trigonal AlGe2S5Sb (P3m1) / HSEsol / calculated lowest direct bandgap 0.967 eV